Calculations on HfRbF$_{5}$ in Cmce with hybrid DFT (HSE06) yield a calculated band gap of 9.11 eV. With DFT (r2SCAN), we obtain for Ba8RhPt2Sn in Cmmm a volume of 46.3 Å³/atom. Calculations on PdAu2In4 in R-3m with DFT (r2SCAN) (remark: metallic, and in good metals electrons carry most of the heat) yield a bulk over shear modulus of 5.14, a longitudinal sound speed of 3.19 km/s, a transverse sound speed of 1.25 km/s, a mean sound speed of 1.42 km/s, a Debye temperature of 150 K and a minimum lattice thermal conductivity of 0.40 W/(m K). Calculations on CaBi2O4 in Imma with DFT (r2SCAN) yield an electron density of states mass of 1.2 m_e, an effective density of conduction states at 300 K of 3.2e+19 per cm³, a distance to the next conduction band of 0.43 eV, a hole mass of 1.9 m_e, a hole density of states mass of 3.2 m_e and an effective density of valence states at 300 K of 1.4e+20 per cm³. Calculations on potassium magnesium carbonate (K$_{2}$Mg(CO$_{3}$)$_{2}$) in R-3m with DFT (r2SCAN) yield a field gradient Vzz (K) of 2.11 ×10²¹ V/m², a field gradient's asymmetry (K) of 0.00, a quadrupole coupling size (K) of 3.08 MHz, a highest NQR line (K) of 1.54 MHz, a field gradient Vzz (Mg) of 0.55 ×10²¹ V/m² and a field gradient's asymmetry (Mg) of 0.01. With r2SCAN+rVV10, we obtain for C$_{8}$H$_{10}$K$_{4}$O$_{13}$ in C2 a nearest neighbours (H–O) of 0.98 Å, a nearest neighbours (H–C) of 1.10 Å, a nearest neighbours (C–O) of 1.25 Å and a nearest neighbours (K–O) of 2.69 Å. With DFT (r2SCAN), we obtain for Au$_{2}$Ag$_{5}$Ca$_{4}$ in P2/m a unscreened plasma energy of free electrons of 4.63 eV, a least unscreened plasma energy over polarisations of 4.37 eV, a lowest plasmon of 8.39 eV, a plasmonic quality −ε1/ε2 at 633 nm of 1.0, a sunlight absorbed by an opaque piece of 32 % and a daylight through a 10 nm film of 42 %. Calculations on barium bismuthate (BaBiO$_{3}$) in R3 with DFT (r2SCAN) yield a nearest neighbours (Bi–O) of 2.13 Å and a nearest neighbours (Ba–O) of 2.54 Å. With DFT (r2SCAN), we obtain for In$_{3}$Au$_{3}$Y$_{2}$Ca in Amm2 a mean Bader basin volume (Ca) of 13.7 Å³, a mean Bader basin volume (Y) of 16.2 Å³, a mean Bader basin volume (Au) of 29.6 Å³ and a mean Bader basin volume (In) of 24.0 Å³. Calculations on Ba$_{3}$Si$_{2}$P$_{4}$ in C2/c with r2SCAN+rVV10 yield an electron mass (along b) of 0.29 m_e, an electron mass (at 8° from a) of 0.34 m_e and an electron mass (at 8° from the normal to the ab plane) of 2.1 m_e. Calculations on K2NiVSe4 in Fddd with r2SCAN+rVV10 yield a largest spin moment within a sphere of 0.77 μB. With DFT (r2SCAN), we obtain for Mn$_{2}$LuGe$_{2}$ in I4/mmm a mean Bader charge (Lu) of 1.64 e, a mean Bader charge (Mn) of 0.36 e and a mean Bader charge (Ge) of -1.19 e. Calculations on TaCu$_{3}$TeS$_{3}$ in R3m with DFT (r2SCAN) yield an elastic constant (C11) of 72.9 GPa, an elastic constant (C12) of 20.4 GPa, an elastic constant (C13) of 29.5 GPa, an elastic constant (C33) of 74.0 GPa, an elastic constant (C44) of 33.3 GPa and an elastic constant (C14) of 4.8 GPa. Calculations on K$_{2}$Co$_{3}$(SO$_{4}$)$_{3}$(OH)$_{2}$·2H$_{2}$O in Cmc2$_{1}$ with r2SCAN+U yield a mean Bader charge (K) of 0.90 e, a mean Bader charge (Co) of 1.48 e, a mean Bader charge (H) of 0.62 e, a mean Bader charge (S) of 4.07 e and a mean Bader charge (O) of -1.38 e. Calculations on Pd$_{12}$SiBi$_{3}$ in P4/mmm with DFT (r2SCAN) yield a states at Fermi level with spin-orbit coupling of 0.64 per eV per atom. Calculations on C13H12AgN3S2 in P-1 with r2SCAN+rVV10 yield an electron effective mass of 3.40 m_e.